First-principles data

At the r²SCAN level, Ca3Cu4Ge4 (space group Immm) shows an electric field gradient (EFG) Vzz at copper nuclei of -2.04 ×10²¹ V/m², a η of the EFG at Cu of 0.56, an absolute value of the nuclear quadrupole coupling constant of copper of 10.8 MHz and a highest-frequency Cu NQR line of 5.69 MHz.